1. wurtzite gallium mononitride (space group P6<sub>3</sub>mc), niobium at the gallium position, charge 0, spin 1, about C3v symmetry, nucleus: Ga with 4 N at 1.93 to 1.95 Å, 3.24 Å from the atom with the most spin, mean of 6 alike: r²SCAN on HSE06 geometries (remark: the isotropic part lacks core polarization; in a test radical the isotropic part was over 25% off the all-electron value) gallium-69 contact hyperfine constant 63.0 MHz, ⁶⁹Ga anisotropic hyperfine parameter b (A∥ = a + 2b) 1.83 MHz